Simulation summary

When N2H4* → NH2NH* + H* on Ru(10-15) precovered with 1.2 dmbd nm⁻² (1.69 nm² cell, dmbd: 2,3-dimethylbutadiene) is calculated with harmonic transition-state theory on r²SCAN+rVV10//rev-vdW-DF2 (remark: the same calculation in rev-vdW-DF2 missed its lab check on clean surfaces' barriers), the log10 of the forward rate constant in s⁻¹ (200 °C) is 8.0, the log10 of the forward rate constant in s⁻¹ (300 °C) is 8.9, the log10 of the forward rate constant in s⁻¹ (400 °C) is 9.6 and the log10 of the backward rate constant in s⁻¹ (300 °C, per site at unit coverages) is 2.9.
We ran harmonic transition-state theory on r²SCAN+rVV10//rev-vdW-DF2 on RhCl(CO)2* + Al* → Rh(CO)2* + AlCl* on Rh(100) (remark: the same calculation in rev-vdW-DF2 missed its lab check on barriers) and found that its log10 of the forward rate constant in s⁻¹ (200 °C, per site at unit coverages) is 10.4, its log10 of the forward rate constant in s⁻¹ (300 °C, per site at unit coverages) is 10.8, its log10 of the forward rate constant in s⁻¹ (400 °C, per site at unit coverages) is 11.1 and its log10 of the backward rate constant in s⁻¹ (300 °C, per site at unit coverages) is 5.3.
We ran harmonic transition-state theory on r²SCAN+rVV10//rev-vdW-DF2 on the surface reaction Mo(C6H6)2* → Mo(cyclo[CCHCHCHCHCH])(C6H6)* + H* on Mo(321) precovered to 10.8 × 10¹⁴ NH per cm² (1.67 nm² cell) (remark: the same calculation in rev-vdW-DF2 missed its lab check on clean surfaces' barriers; an adsorbed state may be short-lived; it may split as it lands; may be too fast, as any rise to the separated fragments isn't counted) and found that its log10 of the forward rate constant in s⁻¹ (200 °C) is 6.8, its log10 of the forward rate constant in s⁻¹ (300 °C) is 7.8 and its log10 of the forward rate constant in s⁻¹ (400 °C) is 8.5.
We ran harmonic transition-state theory on r²SCAN+rVV10//rev-vdW-DF2 on the reaction AlH(CH3)2* → Al(CH3)2* + H* on Al-terminated θ-CuAl2(001) precovered with 1.1 iPr-amd per nm² (1.83 nm² cell, iPr-amd: N,N'-diisopropylacetamidinate) (remark: the same calculation in rev-vdW-DF2 missed its lab check on clean surfaces' barriers) and found that its log10 of the forward rate constant in s⁻¹ (200 °C) is 6.5, its log10 of the forward rate constant in s⁻¹ (300 °C) is 7.7, its log10 of the forward rate constant in s⁻¹ (400 °C) is 8.5, its log10 of the backward rate constant in s⁻¹ (300 °C, per site at unit coverages) is 11.3 and its log10 of the reaction probability per collision from the gas (300 °C, if the layer doesn't block it) is 0.0.